In4O5Te (space group C2/m); r2SCAN; mean first-shell distance ⟨R⟩ for the O site 2.393 Å